According to r2SCAN, $\mathrm{In_{Cd}}$ in cubic Li$_{2}$CdPb in Fm-3m (site fraction 1/8) has a substitutional energy of -0.16 eV.
At the PET-OMat-S (machine-learned potential) level, $\mathrm{Ge_{Al}}$ in orthorhombic ordered Ga$_{0.75}$Al$_{0.25}$As in Pmm2 (site fraction 1/4) shows a substitutional energy of 1.25 eV.
At the r2SCAN+rVV10 level, $\mathrm{Bi_{Te}}$ in hexagonal WMoS$_{2}$Te$_{2}$ in P-6m2 (site fraction 1/8) (remark: doubtful: it includes the strain energy of another functional's geometry) shows a substitutional energy of 1.18 eV.
According to PBE, $\mathrm{Sr_{K}}$ in hexagonal KAu$_{5}$ in P6/mmm (site fraction 1/6) has a substitutional energy of -1.37 eV.
At the AM05 level, $\mathrm{Al_{Ni}}$ in tetragonal YNi$_{2}$Si$_{2}$ in I4/mmm (site fraction 1/10) (remark: doubtful: it includes the strain energy of another functional's geometry) shows a substitutional energy of 0.67 eV.
According to MACE-MPA-0+D3(BJ) (machine-learned potential), $\mathrm{Ge_{Ga}}$ (site 1 of 2) in epsilon-gallium telluride in P-6m2 (site fraction 1/16) has a substitutional energy of 0.85 eV.
At the PBE+D3(BJ) level, $\mathrm{Re_{W}}$ (site 1 of 2) in orthorhombic W$_{2}$MoVS$_{8}$ in Pmm2 (site fraction 1/4) shows a substitutional energy of 1.00 eV.
According to PBEsol, Mn substituting for Cu in CoCuAl in F-43m (1 in 8) has a substitutional energy of -0.07 eV.